Calculated properties

Task: estimate the r²SCAN result for Te<sub>3</sub>SO<sub>12</sub> in P-1.
Answer: calculated E<sub>g</sub> (direct) 1.24 eV

Q: What does HSE06 give for Ca3Sc2Si3O12 in Ia-3d?
A: The calculated E<sub>g</sub> (direct) is 6.04 eV.

Q: What does r2SCANh give for Mg2Nb2O7 in P1 (no spin)?
A: The calculated E<sub>g</sub> (direct) is 4.86 eV and the theoretical density is 4.12 g cm⁻³.

Task: estimate the HSE06 result for FeSi15H14 in P1.
Answer: calculated E<sub>g</sub> (direct) 2.05 eV

When InAs (F-43m) is measured, the band gap is 0.35 eV (298 K). When InAs (sphalerite, F-43m) is measured, the band gap is 0.36 eV (at Γ).
Q: What does HSE06 give for InAs in P42/mnm?
A: The calculated E<sub>g</sub> (direct) is 0.48 eV and the calculated energy gap including spin-orbit interaction is 0.36 eV.

Q: What does HSE06 give for In2WO6 in P321?
A: The calculated E<sub>g</sub> (direct) is 4.28 eV, the theoretical density is 7.68 g cm⁻³ and the E<sub>hull</sub> (compound itself excluded from the hull) is 38 meV/atom.

Q: What does HSE06 give for RbAl<sub>7</sub>O<sub>2</sub>N<sub>6</sub> in Pnma?
A: The calculated E<sub>g</sub> (direct) is 4.81 eV.

Task: estimate the HSE06 result for PbSnSe2 in Cm.
Answer: calculated E<sub>g</sub> (direct) 1.01 eV

As measured, ZnI2 (I41/acd) has a band gap of 4.75 eV.
Task: estimate the HSE06 result for ZnI<sub>2</sub> in P1.
Answer: calculated E<sub>g</sub> (direct) 3.45 eV and calculated energy gap including spin-orbit interaction 3.13 eV

Q: What does HSE06 give for AgGaSi<sub>3</sub>H<sub>2</sub>Br<sub>2</sub>Cl in C2/m?
A: The calculated E<sub>g</sub> (direct) is 2.21 eV.

Q: What does HSE06 give for Pb<sub>2</sub>Y<sub>2</sub>O<sub>7</sub> in Fd-3m?
A: The calculated E<sub>g</sub> (direct) is 2.42 eV, the theoretical density is 7.80 g cm⁻³ and the E<sub>hull</sub> (compound itself excluded from the hull) is -21 meV/atom.

Task: estimate the r2SCAN+rVV10 result for MgZnBe<sub>3</sub>Se<sub>3</sub>S<sub>2</sub> in Cmc2<sub>1</sub>.
Answer: calculated E<sub>g</sub> (direct) 3.46 eV

Q: What does HSE06 give for Zr<sub>3</sub>Ge<sub>2</sub>O<sub>10</sub> in I4<sub>1</sub>/a?
A: The calculated E<sub>g</sub> (direct) is 5.98 eV.

Q: What does HSEsol give for BeB12H12 in C2/m?
A: The calculated E<sub>g</sub> (direct) is 7.03 eV, the theoretical density is 0.99 g cm⁻³ and the E<sub>hull</sub> (compound itself excluded from the hull) is -102 meV/atom.

Task: estimate the HSE06 result for CrV5F24 in P2.
Answer: calculated E<sub>g</sub> (direct) 2.68 eV

Task: estimate the r2SCAN+rVV10 result for NaInSe<sub>2</sub> in I4<sub>1</sub>/amd.
Answer: calculated E<sub>g</sub> (direct) 1.49 eV

Task: estimate the HSE06 result for LuInSe2 in R-3m.
Answer: calculated E<sub>g</sub> (direct) 2.05 eV and calculated energy gap including spin-orbit interaction 0.86 eV

Task: estimate the HSE06 result for Li<sub>2</sub>CdSnTe<sub>4</sub> in Pmn2<sub>1</sub>.
Answer: calculated E<sub>g</sub> (direct) 1.75 eV

Task: estimate the r2SCAN+rVV10 result for HfIBr<sub>2</sub> in Pmmn.
Answer: calculated E<sub>g</sub> (direct) 0.47 eV

When MgSiP2 (chalcopyrite, I-42d) is measured, the band gap is 2.03 eV.
Task: estimate the HSE06 result for MgSiP<sub>2</sub> in P4<sub>1</sub>2<sub>1</sub>2.
Answer: calculated E<sub>g</sub> (direct) 2.35 eV

Task: estimate the r²SCAN result for RbLiNd<sub>2</sub>Mo<sub>4</sub>O<sub>16</sub> in C2/c (remark: 4f levels left out).
Answer: calculated E<sub>g</sub> (direct) 3.77 eV

Measurements on WO3 (P21/c) find a smallest direct gap of 3.5 eV (direct optical gap, photoelectrochemical).
Q: What does HSE06 give for α-WO<sub>3</sub> in P4/ncc?
A: The calculated E<sub>g</sub> (direct) is 2.38 eV.

Q: What does HSE06 give for FrLaF<sub>4</sub> in Pnma?
A: The calculated E<sub>g</sub> (direct) is 8.34 eV.

Q: What does HSE06 give for Ca<sub>5</sub>Al<sub>6</sub>V<sub>4</sub>O<sub>24</sub> in C2?
A: The calculated E<sub>g</sub> (direct) is 4.68 eV, the theoretical density is 3.25 g cm⁻³ and the E<sub>hull</sub> (compound itself excluded from the hull) is 99 meV/atom.

Task: estimate the HSE06 result for In2Ga3AlAs6 in Pc.
Answer: calculated E<sub>g</sub> (direct) 1.26 eV and calculated energy gap including spin-orbit interaction 1.14 eV

Q: What does PBE0 give for NaMn<sub>2</sub>FeO<sub>6</sub> in C2/m?
A: The calculated E<sub>g</sub> (direct) is 4.70 eV and the theoretical density is 3.85 g cm⁻³.

Q: What does HSE06 give for Ba<sub>3</sub>W<sub>2</sub>O<sub>9</sub> in R-3c?
A: The calculated E<sub>g</sub> (direct) is 5.06 eV.

Q: What does HSE06 give for CsMgSiTe<sub>3</sub> in C2/m?
A: The calculated E<sub>g</sub> (direct) is 2.64 eV and the calculated energy gap including spin-orbit interaction is 2.54 eV.

Task: estimate the r²SCAN result for Th3W4N12 in Amm2.
Answer: calculated E<sub>g</sub> (direct) 1.08 eV

Task: estimate the HSE06 result for Li<sub>2</sub>MgO<sub>2</sub> in P-3m1.
Answer: calculated E<sub>g</sub> (direct) 6.81 eV

Q: What does HSE06 give for Ba5Sn2O9 in C2?
A: The calculated E<sub>g</sub> (direct) is 4.31 eV.

Task: estimate the HSE06 result for BaCaSi in P4/nmm.
Answer: calculated E<sub>g</sub> (direct) 0.46 eV